| formula | space group | system | method | remark | result |
|---|---|---|---|---|---|
| MnCdTe2 | Cmmm | +1% biaxial strain in the (100) plane | PBE | - | volume 26.7 Å³/atom |
| Nb2Ta3C5 | R-3m | +0.5% biaxial strain in the (0001) plane | PBE | - | volume 11.3 Å³/atom |
| Ni8SiGe3 | P-6m2 | - | optB88-vdW | doubtful: it includes the strain energy of another functional's geometry | formation energy -0.25 eV/atom |
| MoW2Si6 | C222 | - | LDA | - | volume 13.1 Å³/atom |
| Ga4InSb5 | R3m | on the lattice of InAl4Sb5 | r²SCAN+rVV10 | - | computed band gap 0.00 eV |
| La2FeCoO6 | P-1 | +3% uniaxial strain along [100] | PBEsol | - | largest spin moment on one atom 3.548 μB; energy relative to the unstrained cell 6.787 meV/atom; uniaxial stress, positive in tension 6.594 GPa |
| Zr3GeO8 | Pmm2 | - | PBEsol | - | computed smallest direct gap 2.104 eV |
| HgMnPb2O4 | P4/mmm | - | PBE | doubtful: the gap is so narrow that the bands may be inverted | hole mass (harmonic mean over directions) 0.884 m_e |